DFT results

Q: What does LAK on r2SCAN geometries give for an O atom (bonded to 3 In and 1 Ga at 1.87 to 2.32 Å) in a-InGaZnO₄ obtained at a quenching rate of 270 K ps⁻¹ (pristine, quenched model 8) (remark: such values missed their lab check; a learned potential made the glass)?
A: The C_Q(¹⁷O) is -2.65 MHz.